Task: estimate the optB88-vdW result for CaZnSn intermetallic (space group C2/m).
Answer: DOS within ~0.2 eV of E_F 0.368 states/eV per atom

Task: estimate the WC result for NbAu intermetallic (space group P4/mmm).
Answer: DOS within ~0.2 eV of E_F 0.855 states/eV per atom and average electron speed at the Fermi level 5.284 10⁵ m/s

Q: What does HSE06 hybrid DFT give for Ti2WAl3 intermetallic (space group P-3m1)?
A: The DOS within ~0.2 eV of E_F is 0.272 states/eV per atom.

Task: estimate the r2SCAN-L result for the zirconium nickel silicide ZrNi2Si2 (space group I4/mmm) (under 10 GPa).
Answer: DOS within ~0.2 eV of E_F 0.581 states/eV per atom

Task: estimate the HSE06 hybrid DFT result for Sc4As3Se (space group Cmmm).
Answer: DOS within ~0.2 eV of E_F 0.218 states/eV per atom, Voigt–Reuss–Hill shear modulus 64.35 GPa, E_Hill 156.8 GPa, Poisson's ratio (Voigt–Reuss–Hill average) 0.218, aggregate compressional wave velocity V_P 6.014 km s⁻¹ and transverse acoustic velocity v_T in polycrystalline form 3.611 km s⁻¹

Q: What does r2SCAN meta-GGA give for SnNiCuAgTe4 (space group I-4)?
A: The DOS within ~0.2 eV of E_F is 0.677 states/eV per atom.

Task: estimate the TM result for Ca3ZnAg2 intermetallic (space group P4/mmm).
Answer: DOS within ~0.2 eV of E_F 0.770 states/eV per atom

Task: estimate the DFT (PBEsol) result for Y4Si2N (space group I4/mmm).
Answer: DOS within ~0.2 eV of E_F 0.731 states/eV per atom, Voigt–Reuss–Hill shear modulus 50.70 GPa, E_Hill 128.3 GPa, elastic modulus C11 197.1 GPa, elastic modulus C12 30.17 GPa and elastic modulus C13 51.00 GPa

Q: What does SCAN give for Ca4ZnAl (space group P4/mmm)?
A: The DOS within ~0.2 eV of E_F is 0.750 states/eV per atom.

Q: What does PBEsol+D3 give for SrAu2AlSn intermetallic (space group Imm2)?
A: The DOS within ~0.2 eV of E_F is 0.484 states/eV per atom.

Q: What does OFR2 give for Sr2Al3Sn intermetallic (space group R-3m)?
A: The DOS within ~0.2 eV of E_F is 0.433 states/eV per atom.

Q: What does r2SCAN+SOC give for Hf4Si3Ge (space group Pmm2)?
A: The DOS within ~0.2 eV of E_F is 0.326 states/eV per atom.